Benchmark for HNO3 (P21/c)

Density
- lab: 1.895 g/cm³ (single crystal, calculated from lattice constants, X-ray)
- calculated, r2SCAN+rVV10: 2.07 g/cm³